Calculated properties

formula; case; functional; result
B atom adsorbed on the Mo(110) surface; -; rev-vdW-DF2; "net charge of the adsorbed species by Bader analysis -0.70 e; Δφ on adsorption at 1.12 nm² per adsorbate 0.15 eV; highest harmonic vibrational frequency of the adsorbate 572 cm⁻¹"
Ru(C2H5)Cp(CO)2 adsorbed on Ru(0001) precovered with 10.1 O per nm²; 1.59 nm² cell; rev-vdW-DF2; "net charge of the adsorbed species by Bader analysis 0.10 e; Δφ on adsorption -1.20 eV; highest harmonic vibrational frequency of the adsorbate 3172 cm⁻¹"
SiH3(OH) adsorbed on hydroxylated α-Al2O3(0001), with 15.3 bridging OH per nm²; coverage 0.73 per nm², intact; r2SCAN+rVV10; "net charge of the adsorbed species by Bader partitioning -0.05 e; adsorption-induced change in vacuum level, ΔE_vac 0.40 eV"
Si(NMe2)4 adsorbed on α-cristobalite SiO2(101) with 4.9 single silanols per nm²; non-dissociative adsorption, θ = 0.61 nm⁻²; r2SCAN+rVV10; "net charge of the adsorbed species by Bader partitioning 0.11 e; adsorption-induced change in vacuum level, ΔE_vac -0.58 eV"